* Mn4Co3 (space group R-3): r2SCAN net spin moment 1.87 μB per atom
* LiGdSi2N4 (space group Pca21): r2SCAN (remark: the magnetic order is undecided) net spin moment 0.00 μB per atom
* SrLaIn2As3 (space group P3m1): r2SCAN net spin moment 0.00 μB per atom
* RbKLi2Mn4As4 (space group Pmma): r2SCAN net spin moment 0.00 μB per atom
* Ga4As2O9 (space group Cccm): r2SCAN net spin moment 0.00 μB per atom
* ReZn5Al (space group Immm): r2SCAN net spin moment 0.00 μB per atom
* Be18Hf18TiTe18 (space group Pmm2): r²SCAN+rVV10 net spin moment 0.00 μB per atom
* SrSnF4 (space group Pcca): r²SCAN+rVV10 net spin moment 0.00 μB per atom